Calculated properties

When C on O's site next to Ti on Hf's site in HfO2 (Pca21) (charge +1, spin 1/2, on the O site with 3 Hf at a mean 2.10 Å, about C1 symmetry, nucleus: O with 2 Hf at 2.03 to 2.08 Å and 1 Ti at 2.17 Å, 2.78 Å from the atom with the most spin) is calculated with PBEsol on HSE06 geometries (remark: this charge is never the stable one; the electron may be partly the host's own), the isotropic hyperfine parameter a for ¹⁷O is -5.24 MHz, the ¹⁷O anisotropic hfi parameter (A∥ − a)/2 is -3.39 MHz, the nuclear quadrupole coupling constant of ¹⁷O is -1.76 MHz and the net spin within the atom's Voronoi cell is 0.024 electrons.

When the Zn_Al-Si_Al complex in corundum (Al2O3) (charge -1, spin 1/2, about C1 symmetry, nucleus: O with 1 Si at 1.74 Å and 3 Al at 1.89 to 2.08 Å, 1.74 Å from the atom with the most spin) is calculated with r2SCAN on HSE06 geometries (remark: this charge is never the stable one; in a test radical the isotropic part was over 25% off the all-electron value), the isotropic hyperfine parameter a for ¹⁷O is -106 MHz and the ¹⁷O anisotropic hfi parameter (A∥ − a)/2 is -7.67 MHz.

We ran r2SCAN on HSE06 geometries on Mo_Zr in monoclinic ZrO2 (charge +1, spin 1/2, about C1 symmetry, nucleus: O with 1 Mo at 2.09 Å and 3 Zr at 2.19 to 2.34 Å, 2.09 Å from the atom with the most spin) (remark: in a test radical the isotropic part was over 25% off the all-electron value) and found that its isotropic hyperfine parameter a for ¹⁷O is -3.52 MHz and its ¹⁷O anisotropic hfi parameter (A∥ − a)/2 is -5.69 MHz.

When the In_Ga-Be_Ga complex in beta-Ga2O3 (charge 0, spin 1/2, on the Ga site with 4 O at a mean 1.84 Å and the Ga site with 6 O at a mean 2.00 Å, about C1 symmetry, nucleus: O with 1 Be at 1.84 Å, 1 Ga at 2.10 Å and 1 In at 2.22 Å, with the most spin) is calculated with r2SCAN on HSE06 geometries (remark: in a test radical the isotropic part was over 25% off the all-electron value), the isotropic hyperfine parameter a for ¹⁷O is -96.0 MHz and the ¹⁷O anisotropic hfi parameter (A∥ − a)/2 is -118 MHz.

We ran r2SCAN on HSE06 geometries on Ge on La's site in hexagonal La2O3 (P-3m1) (charge -2, spin 1/2, about C1 symmetry, nucleus: O with 1 Ge at 1.98 Å and 5 La at 2.61 to 2.97 Å, 1.98 Å from the atom with the most spin) (remark: this charge is never the stable one; in a test radical the isotropic part was over 25% off the all-electron value) and found that its isotropic hyperfine parameter a for ¹⁷O is -11.1 MHz and its ¹⁷O anisotropic hfi parameter (A∥ − a)/2 is -6.90 MHz.

We ran PBEsol on HSE06 geometries on Y_Hf in ordered Hf0.5Zr0.5O2 (Pc) (polar orthorhombic phase, Hf and Zr in alternate (001) planes, charge +1, spin 1, about C1 symmetry, nucleus: O with 1 Hf at 2.01 Å, 1 Zr at 2.13 Å and 1 Y at 2.40 Å, 2.36 Å from the atom with the most spin) (remark: a lower, rearranged state exists; the defect's images may have set the spin's place) and found that its isotropic hyperfine parameter a for ¹⁷O is -11.1 MHz, its ¹⁷O anisotropic hfi parameter (A∥ − a)/2 is -23.2 MHz, its nuclear quadrupole coupling constant of ¹⁷O is -4.54 MHz and its net spin within the atom's Voronoi cell is 0.312 electrons.